compound	symmetry	theory	mean electron effective mass [electron masses]
YRbF$_4$	Cmcm, no. 63	r2SCAN	0.60
RbTiO$_5$As	Pna2$_1$, no. 33	r2SCAN	6.70
NiP2O7	R-3	r2SCAN+U	2.20
KSb$_4$F$_{13}$	I4/m, no. 87	r2SCAN+rVV10	1.70
TiF$_4$	P2$_1$/c, no. 14	r2SCAN+rVV10	5.00
Cs2PtBr3Cl	Amm2	r2SCAN+rVV10	0.91
VAlSrO$_5$	C2/c, no. 15	r2SCAN	3.10
Nd3Au3Sb4	I-43d	r2SCAN+rVV10	0.28
NH$_4$N$_5$	Pcca, no. 54	r2SCAN+rVV10	4.50
AlB$_{12}$H$_{12}$	P$\bar{1}$, no. 2	r2SCAN+rVV10	6.80
K2LiSnF6	R-3m	r2SCAN	1.40
Lu3AgO6	P-1	r2SCAN	1.50
InBeNaBr$_4$	P2$_1$/m, no. 11	r2SCAN+rVV10	0.77
Ruddlesden–Popper NiK$_2$F$_4$	-	r2SCAN+U	4.90
BaRh$_2$P$_4$O$_{14}$	P$\bar{1}$, no. 2	r2SCAN	2.80
NbNa$_2$O$_3$F	P4/nmm, no. 129	r2SCAN	0.47